Calculated properties

With r2SCAN+rVV10, we obtain for cubic TiRu (110)/tetragonal Si3Ge (112) [diamond structure (110)] a shortest distance across of 2.42 Å and an interface dipole of -0.340 eV.